Simulation summary

compound  case  functional  remark  initial-state Zn 1s binding-energy shift (relative to its element's mean in the defect-free film) [eV]  initial-state Zn 1s binding-energy shift (relative to the same atom without the defect) [eV]
non-crystalline InGaZnO₄  Zn atom (bonded to 5 O; 3.44 Å from the defect) at an O vacancy (charge 0; the missing O was bonded to 2 In and 1 Zn; nearest metals In at 1.8 Å, In at 1.8 Å, Zn at 2.9 Å, Zn at 3.4 Å and Ga at 3.6 Å)  r²SCAN  not checked against measurements; a learned potential made the glass; with the core hole its sign may differ  -0.68  0.49